First-principles data

Q: What does rev-vdW-DF2 give for the Te_S/V_S complex (vacancy on the opposite side of the layer) in free-standing monolayer 2H-MoS2?
A: The lowest-energy charge state for a mid-gap Fermi level is 0.00 e.